Computed values

At the rev-vdW-DF2//r2SCAN+rVV10 level, the reaction Ga (second layer) + Si (top layer) → Ga (top layer) + Si (second layer) (direct exchange between the top two layers; the two bonded atoms swap places directly, with no adatom or vacancy to help) on clean Si(001)-(2×1) under +1.5% biaxial strain (2.44 nm² surface cell) (remark: not checked against measurements; a bare dimer is flat rather than buckled in some state; on this stretched face a flat dimer may be lower) shows a forward activation energy of 1.25 eV and a ΔE‡_rev of 1.65 eV.

According to r2SCAN+rVV10, the reaction Et2S → C2H5S* + C2H5* (Et2S = diethyl sulfide) on TiN(100) (clean surface) (1.16 nm² supercell) (remark: this method missed its lab check on barriers) has a surface reaction barrier starting from the adsorbed state of 1.08 eV and a saddle-point energy relative to the isolated reactants of 0.01 eV.

According to r2SCAN+rVV10, the etch step (*Si)(*SiH)2SiH + HF(g) + H2O(g) → (*SiH)2SiHF + *SiH + H2O(g) (HF breaking the Si-Si back bond, with H2O as the proton's relay) on Si(110), with one H on each top Si atom (1.25 nm² cell) (remark: this method missed its lab check on barriers; a higher saddle may lie on the way; the saddle covers only part of the step) has an E_act (adsorbed reactants → TS) of 1.77 eV, a ΔETS vs. isolated reactants of 1.05 eV and a backward activation energy Ea,b (adsorbed products as reference) of 1.94 eV.

According to r2SCAN+rVV10, the etch step XeF2(g) → F (on 3 Rh) + XeF (on 1 Rh) (XeF2 breaking its Xe-F bond) on clean Rh(111) surface (0.99 nm² surface cell) (remark: not checked against measurements; no saddle was found; r2SCAN+rVV10's magnetism here may be an artefact) has an activation energy from the initial state of 0.00 eV.

According to r2SCAN+rVV10, the reaction O-H* + Mo(NtBu)2(NMe2)2 → O-Mo(NtBu)(NHtBu)(NMe2)2* (Mo(NtBu)2(NMe2)2 = bis(tert-butylimido)bis(dimethylamido)molybdenum) on β-Si₃N₄(0001) surface with OH and NH densities of 6.0 and 6.0 nm⁻², respectively (1.50 nm² supercell) (remark: this method missed its lab check on barriers; a lower path may exist; the slab has a lower form) has a surface reaction barrier starting from the adsorbed state of 0.54 eV and a saddle-point energy relative to the isolated reactants of -0.57 eV.

At the rev-vdW-DF2//r2SCAN+rVV10 level, the reaction RuO3(OH)* + H2 → RuHO3* + H2O on hydroxylated monoclinic ZrO2(-111), with 4.5 bridging OH per nm², carrying the product of O-H* + RuO4 → O-RuO3(OH)* (1.33 nm² supercell) (remark: not checked against measurements) shows a surface reaction barrier starting from the adsorbed state of 1.05 eV, a saddle-point energy relative to the isolated reactants of 0.98 eV, a final-state energy with products adsorbed, relative to reactants at infinite separation of 0.15 eV, an overall reaction energy, separated reactants to separated products of 0.93 eV, a ΔE, separated reactants → separated products, annealed surface of 0.36 eV and a gaseous product desorption energy of 0.79 eV.

According to rev-vdW-DF2//r2SCAN+rVV10, the reaction MoOF4 → MoF4* + O* at a full inhibitor layer of acetylacetone (enol) (bound by Hacac → C5H7O2* + ½ H2; 2.7 per nm²) on bare W(110) (1.48 nm² cell) (remark: not checked against measurements; from a constrained structure, not a true saddle; the adsorbed precursor is ionized, so this holds only at about one per cell) has a surface reaction barrier starting from the adsorbed state of 1.72 eV.

According to rev-vdW-DF2//r2SCAN+rVV10, the etch step *Hf + *OH + HCl(g) → *Hf-Cl + H2O(g) (HCl turning OH into H2O) on hydroxylated (1̄11)-oriented monoclinic HfO₂ bearing 2.3 terminal hydroxyls and 2.3 bridging hydroxyls (OH) per nm² (1.31 nm² surface cell) (remark: not checked against measurements; a barrierless path may exist; a lower path may exist) has an E(TS) − E(adsorbed state) of 0.05 eV and a ΔETS (relative to the separated reactants) of -0.46 eV.

At the HSE06-D3(BJ)//r2SCAN+rVV10 level, the etch step (*O)3Si(OSi(CH3)3) + HCl(g) → (*O)2SiCl(OSi(CH3)3) + *OH (HCl breaking the Si-O back bond) on trimethylsilylated amorphous SiO₂ (2.1 OSi(CH3)3 nm⁻², 2.1 OH nm⁻²) (surface Si with pre-reaction bonds to O of 1.59, 1.61, 1.65 and 1.65 Å, of which the 1.65 Å one breaks, lateral cell area 1.45 nm²) (remark: r2SCAN+rVV10 missed its lab check on barriers; one patch of a glass that a learned potential made; one site of one small amorphous model) shows an E_act (adsorbed reactants → TS) of 1.62 eV, a ΔETS vs. isolated reactants of 1.26 eV and a backward activation energy Ea,b of 2.20 eV.

At the r2SCAN+rVV10 level, the reaction Ti-O + H2O → Ti-OH + H-O of one molecule with one Ti-O bond in amorphous TiO₂ network (attack on Ti bonded to 6 O, cleaving one typical 2.02 Å bond to O that links 3 Ti, at 101° and 138° to that bond) (remark: barely checked against measurements; a learned potential made the glass; other bonds change too; probably about 0.2 eV too low, to judge by coupled cluster on molecules; the search is unsure in glasses with a metal; includes the molecule's move from another atom, where it may react more easily; the attacked bond doesn't fully break; a higher saddle may lie on the way) shows an activation energy Ea from the lowest-energy pre-reaction state at the bond of 0.48 eV.

At the ωB97M-V//r2SCAN+rVV10 level, the reaction O-H* + O-SiMe2(NMe2)* → (O)2SiMe2* + HNMe2 (later ligand exchange; following O-H* + SiMe2(NMe2)2 → O-SiMe2(NMe2)* + HNMe2; the grafted Si is bonded to one O of the surface) on (0001)-oriented α-Al₂O₃ with a hydroxylated surface, 15.3 bridge-bonded OH per nm² (1.37 nm² surface cell) (remark: r2SCAN+rVV10 missed its lab check on barriers) shows a forward activation energy of 1.00 eV and an energy barrier of the reverse surface reaction, from adsorbed products of 0.96 eV.

According to HSE06-D3(BJ)//r2SCAN+rVV10, the reaction PH3(g) + H* → PH2* + H2(g) (exchange with a surface group; the two bonds swap partners) at a surface Si atom on H-covered Si0.5Ge0.5(001)-2×1, strained to the lattice of Si (−2.0%) (2.36 nm² cell) (remark: not checked against measurements; one random arrangement of the alloy) has a barrier height referenced to the adsorbed state of 2.15 eV, an energy of the transition state above the separated reactants of 1.82 eV, an energy barrier of the reverse surface reaction, from adsorbed products of 2.24 eV and an overall activation energy, largest rise from any state to a later one, with desorption included of 2.15 eV.